Simulation summary

compound  case  functional  remark  result
amorphous In-Ga mixed oxide with a molar In-to-Ga ratio of 1:5  O atom (neighbours Ga at 1.85 Å (which has 4 O), Ga at 1.91 Å (5 O), In at 2.10 Å (5 O); 3.71 Å from the defect) at an O vacancy holding one H (charge -1; as H on metal; the missing O was bonded to 1 In and 2 Ga; nearest metals Ga at 1.7 Å, In at 1.8 Å, Ga at 2.2 Å, Ga at 3.2 Å and Ga at 3.3 Å)  r2SCAN ΔSCF  not checked against measurements; a learned potential made the glass; metals trap two of the electrons, and in HSE06 such forms are almost never as stable as charge +1; without the cell's charged background, about 0.2 eV higher per unit of positive charge  O 1s XPS binding energy shift vs. the mean over O atoms in the defect-free film -0.20 eV
a-InGaZnO (In:Ga:Zn = 3:2:1)  O atom (of a hydroxyl; neighbours Zn at 2.01 Å (which has 4 O), Ga at 2.03 Å (5 O), Zn at 2.12 Å (4 O); H at 0.992 Å; 0.99 Å from the defect) at interstitial H (charge +1; as a hydroxyl; nearest metals Ga at 2.4 Å, Zn at 2.4 Å, Zn at 2.6 Å, In at 2.6 Å and In at 2.7 Å)  r2SCAN ΔSCF  a learned potential made the glass; without the cell's charged background, about 0.2 eV higher per unit of positive charge  O 1s XPS binding energy shift vs. the mean over O atoms in the defect-free film 0.88 eV
amorphous SiO₂/amorphous InGaZnO₄ heterostructure  O atom (bonded to 1 Si at 1.63 Å and 2 In at 2.10 to 2.47 Å; 2.9 Å from the defect's centre; 1.5 Å into the amorphous InGaZnO4 from the interface) at an O vacancy with added N (charge 0; spin moment 1 μB; 1.3 Å into the amorphous InGaZnO4 from the interface) in a stack  r2SCAN ΔSCF on HSE06 geometries  atoms' shifts narrowly missed their lab check; one small model of the interface; the mean of any spin-split line  O 1s binding energy shift relative to the average inside the defect-free amorphous InGaZnO₄ -0.39 eV
amorphous In-Ga-Zn oxide (In:Ga:Zn = 1:3:6)  O atom (neighbours Ga at 1.80 Å (which has 4 O), Zn at 1.90 Å (4 O), Zn at 1.97 Å (5 O); 3.32 Å from the defect) at an O vacancy holding one H (charge +1; as H on metal; the missing O was bonded to 1 Ga and 3 Zn; nearest metals Zn at 1.6 Å, Ga at 2.3 Å, Zn at 2.5 Å, Ga at 3.0 Å and Zn at 3.2 Å)  r2SCAN ΔSCF  not checked against measurements; a learned potential made the glass; without the cell's charged background, about 0.2 eV higher per unit of positive charge  O 1s XPS binding energy shift vs. the mean over O atoms in the defect-free film -0.06 eV
amorphous In-Zn mixed oxide with a molar In-to-Zn ratio of 5:1  O atom (neighbours Zn at 2.01 Å (which has 3 O), In at 2.05 Å (6 O), Zn at 2.09 Å (4 O), In at 2.18 Å (6 O); 2.76 Å from the defect) at an O vacancy (charge 0; the missing O was bonded to 1 In and 2 Zn; nearest metals Zn at 1.6 Å, Zn at 1.6 Å, In at 1.8 Å, In at 3.1 Å and In at 3.6 Å)  LAK ΔSCF on r2SCAN geometries  not checked against measurements; a learned potential made the glass  O 1s XPS binding energy shift vs. the mean over O atoms in the defect-free film -0.13 eV
amorphous In-Zn mixed oxide with a molar In-to-Zn ratio of 1:1  O atom (neighbours Zn at 1.97 Å (which has 4 O), In at 2.07 Å (6 O), Zn at 2.08 Å (4 O), In at 2.31 Å (6 O)), defect-free, quenched sample 5  r2SCAN ΔSCF  not checked against measurements; a learned potential made the glass  O 1s XPS binding energy shift vs. the mean over O atoms in the defect-free film -0.03 eV
amorphous HfO2 on amorphous InGa3Zn2O8  O atom (bonded to 1 H at 1.00 Å and 3 Hf at 2.17 to 2.31 Å; bonded to the added H; 3.3 Å into the amorphous HfO2 from the interface) at an O vacancy with added 2 H (charge +4; 1.0 Å into the amorphous HfO2 from the interface) in a stack  PBEsol ΔSCF on HSE06 geometries  atoms' shifts narrowly missed their lab check; one small model of the interface; includes a wider rearrangement of the stack; the passivant doesn't stay bonded at the defect  O 1s binding energy shift with respect to the same atom without the defect 1.71 eV; O 1s core-level shift in the initial-state approximation, with respect to the same atom in the absence of the defect 1.17 eV; final-state contribution to the O 1s core-level shift relative to the same atom without the defect 0.54 eV
tetragonal SnO  complex of a H interstitial and F incorporated on the O sublattice, charge 0, atom: O with 4 Sn at 2.20 to 2.30 Å and 1 F at 2.80 Å, 2.6 Å from the defect  r2SCAN ΔSCF  such values missed their lab check  ΔEB(O 1s) relative to the perfect crystal 0.01 eV; initial-state contribution to the O 1s core-level shift relative to the perfect crystal 0.10 eV; final-state relaxation contribution to the O 1s BE shift from the perfect-lattice value -0.09 eV
monoclinic ZrO₂  complex of Si incorporated on the Zr sublattice and Si incorporated on the Zr sublattice, charge 0, atom: O with 2 Si at 1.67 to 1.87 Å and 1 Zr at 2.31 Å, 1.7 Å from the defect  r2SCAN ΔSCF  such values missed their lab check  O 1s core-level shift relative to the same site in the perfect crystal 1.18 eV; ΔEB(O 1s) relative to the perfect-crystal O site average 0.95 eV; initial-state contribution to the O 1s core-level shift relative to the same site in the perfect crystal 0.54 eV; final-state relaxation contribution to the O 1s BE shift from the perfect-lattice value at the same site 0.64 eV
a-InGaZnO (In:Ga:Zn = 2:1:3)  O atom (neighbours Ga at 1.91 Å (which has 4 O), Zn at 2.02 Å (4 O), Zn at 2.07 Å (4 O), In at 2.21 Å (6 O)), defect-free, quenched sample 3  HSE06 ΔSCF on r2SCAN geometries  not checked against measurements; a learned potential made the glass  O 1s XPS binding energy shift vs. the mean over O atoms in the defect-free film 0.16 eV
amorphous Ga-Zn oxide (Ga:Zn = 2:1)  O atom (of a hydroxyl; neighbours Zn at 1.98 Å (which has 4 O), Ga at 2.03 Å (5 O); H at 0.968 Å; 0.97 Å from the defect) at interstitial H (charge +1; as a hydroxyl; nearest metals Zn at 2.3 Å, Ga at 2.4 Å, Zn at 2.8 Å, Ga at 3.0 Å and Ga at 3.1 Å)  LAK ΔSCF on r2SCAN geometries  a learned potential made the glass; without the cell's charged background, about 0.2 eV higher per unit of positive charge  O 1s XPS binding energy shift vs. the mean over O atoms in the defect-free film 0.82 eV
Al₂O₃ (amorphous) on Ga₂O₃(-201) (β phase)  O atom (bonded to 3 Ga at 1.86 to 1.95 Å; 2.5 Å from the defect's centre; 6.0 Å into the β-Ga2O3 from the other interface) at an O vacancy (charge 0; 6.0 Å into the β-Ga2O3 from the interface) in a stack  HSE06 ΔSCF  atoms' shifts narrowly missed their lab check; one small model of the interface; the glass has partly ordered  O 1s binding energy shift with respect to the same atom without the defect 0.20 eV
amorphous In-Zn mixed oxide with a molar In-to-Zn ratio of 1:2  O atom (neighbours Zn at 1.91 Å (which has 4 O), Zn at 1.92 Å (4 O), Zn at 1.92 Å (4 O), Zn at 2.10 Å (4 O); 2.66 Å from the defect) at an O vacancy with one H 2.9 Å away (charge -1; as H on metal; the missing O was bonded to 4 Zn; the metals nearest to the vacant site are Zn at 1.5 Å, Zn at 1.6 Å, Zn at 1.8 Å, Zn at 2.3 Å and Zn at 3.2 Å)  r2SCAN ΔSCF  not checked against measurements; a learned potential made the glass; it may ionize in a larger cell; metals trap two of the electrons, and in HSE06 such forms are almost never as stable as charge +1; without the cell's charged background, about 0.2 eV higher per unit of positive charge  O 1s XPS binding energy shift vs. the mean over O atoms in the defect-free film -0.29 eV
amorphous In-Ga mixed oxide with a molar In-to-Ga ratio of 3:1  O atom (neighbours In at 2.10 Å (which has 5 O), In at 2.13 Å (4 O), In at 2.19 Å (6 O), In at 2.27 Å (7 O); 2.68 Å from the defect) at an O vacancy holding one H (charge +1; as H on metal; the missing O was bonded to 4 In; nearest metals In at 1.9 Å, In at 2.3 Å, In at 2.6 Å, In at 2.8 Å and In at 3.3 Å)  LAK ΔSCF on r2SCAN geometries  not checked against measurements; a learned potential made the glass; without the cell's charged background, about 0.2 eV higher per unit of positive charge  O 1s XPS binding energy shift vs. the mean over O atoms in the defect-free film 0.52 eV
amorphous Al2O3 on amorphous InGaZn4O7  O atom (bonded to 2 Al at 1.80 to 1.97 Å, 1 Ga at 1.89 Å and 1 Zn at 2.19 Å; 4.6 Å from the defect's centre; 0.4 Å into the amorphous Al2O3 from the interface) at an O vacancy (charge +2; 1.4 Å into the amorphous InGaZn4O7 from the interface) in a stack  PBEsol ΔSCF on HSE06 geometries  atoms' shifts narrowly missed their lab check; one small model of the interface  O 1s binding energy shift with respect to the same atom without the defect 0.67 eV; O 1s core-level shift in the initial-state approximation, with respect to the same atom in the absence of the defect 0.85 eV; final-state contribution to the O 1s core-level shift relative to the same atom without the defect -0.18 eV
amorphous HfO₂/amorphous SiO₂ heterostructure  O atom (bonded to 1 Si at 1.61 Å and 1 Hf at 2.02 Å with an angle of 149°; 3.3 Å from the defect's centre; 0.2 Å into the amorphous SiO2 from the interface) at interstitial O (charge 0; 0.3 Å into the amorphous HfO2 from the interface) in a stack  r2SCAN ΔSCF on HSE06 geometries  atoms' shifts narrowly missed their lab check; one small model of the interface; a lower structure may be missing  O 1s binding energy shift with respect to the same atom without the defect -0.06 eV